First-principles data

r²SCAN+D3(BJ) predicts that Pd3NiSe8 [C2/m] has a unit cell dimension a of 9.795 Å, a unit-cell parameter b of 7.388 Å, a c-axis lattice parameter of 8.059 Å, a D_calc of 7.232 g/cm3, an average nearest-neighbor distance of 2.447 Å and a conventional-cell β of 127.3 degrees.